bare α-Al2O3(0001), surface Al atom (bonded to 3 O, and to C of the adsorbate; 0.4 Å above the adsorbate-free surface's top heavy atom) beside intact adsorbed ZrCp(NMe2)3, coverage 0.73 per nm² | PBEsol ΔSCF on r2SCAN+rVV10 geometries (remark: its lab check passed, but had no case like this; partly dissociated, with a bond stretched by over 18%; its calibration, in a metal, may not carry over; at best metastable, as a reacted form is lower) | core-level Al 2p3/2 binding energy (from the vacuum level of the adsorbate-free surface, calibrated to one measured line): 78.15 eV